Within r²SCAN, KAlHf2O6 (Amm2, no. 38) is found to have a mean electron effective mass of 0.51 m_e. Within HSE06, La2ScInO6 (P2_1/c, no. 14) (3 GPa) is found to have a mean electron effective mass of 0.56 m_e. Within rVV10, C6H2B2F2Se4 (P-1, no. 2) (remark: doubtful) is found to have a mean electron effective mass of 0.96 m_e. InAlCl6 (C2) was studied in r2SCAN+D3(BJ), where its mean electron effective mass equals 0.90 m_e. Within PBEsol, Sr2As2O2S3 (C2/m, no. 12) (remark: doubtful) is found to have a mean electron effective mass of 0.38 m_e. SrClI (C2/m, no. 12) (keeping the CaClI lattice) was studied in PBEsol+D3(BJ), where its mean electron effective mass equals 0.54 m_e. Within HLE16, BeSe (P63/mmc) (at 8 GPa) is found to have a mean electron effective mass of 0.41 m_e. Within r²SCAN, Mg3Cd2HgTe6 (Cm, no. 8) (+1.5% axial strain in the [100] direction) is found to have a mean electron effective mass of 0.14 m_e. ScAgCr2O8 (I-4m2, no. 119) was studied in r²SCAN, where its mean electron effective mass equals 1.42 m_e. Within WC, YScCu2O2Se2 (P4mm) is found to have a mean electron effective mass of 1.90 m_e. YGeTaO6 (P4_2nm, no. 102) was studied in r²SCAN, where its mean electron effective mass equals 1.22 m_e. Within PBEsol, layered perovskite Sr2Nb2O7 (Cmc2_1, no. 36) (-4.5% biaxial (001) strain at constant perpendicular cell length) is found to have a mean electron effective mass of 1.12 m_e. Within r²SCAN, Zn2B2SiO7 (P-42_1m, no. 113) is found to have a mean electron effective mass of 0.42 m_e. C5H4N2O3Te2 (P-1, no. 2) was studied in HSE06+D3(BJ) (remark: doubtful), where its mean electron effective mass equals 2.04 m_e. C20H10N4S2 (P-1, no. 2) was studied in rVV10, where its mean electron effective mass equals 2.10 m_e. Sb4Se2S3 (C2/c) was studied in r2SCAN-L (remark: doubtful), where its mean electron effective mass equals 0.78 m_e. Within HSE06, SrCF (C2/m, no. 12) ((001) biaxial strain, ε = -3%) is found to have a mean electron effective mass of 0.84 m_e. Within rVV10, C4H6N2Te2Ge (Pmmn, no. 59) (remark: doubtful: it relaxed to a cell whose proportions differ from the given one's by over 8%) is found to have a mean electron effective mass of 1.17 m_e. Ge3H12AlN (R3m, no. 160) was studied in mTASK, where its mean electron effective mass equals 0.85 m_e. CdS (I-4m2, no. 119) (keeping the MnS lattice) was studied in HSE06, where its mean electron effective mass equals 0.18 m_e. When unstrained CdS (phase not stated) is measured, the electron mass is 0.21 m_e (weighted average over directions). Within HSE06, ZnInSiN3 (Cc, no. 9) (keeping the ZnInGeN3 lattice) is found to have a mean electron effective mass of 0.23 m_e. Within r²SCAN, C4H5N3O2 (P1) (remark: doubtful) is found to have a mean electron effective mass of 2.86 m_e. Ga7AlTeSe7 (P3m1) was studied in rev-vdW-DF2, where its mean electron effective mass equals 0.10 m_e. C20H10N4O2 (P-1, no. 2) (3 GPa) was studied in r2SCAN+D3(BJ), where its mean electron effective mass equals 1.39 m_e.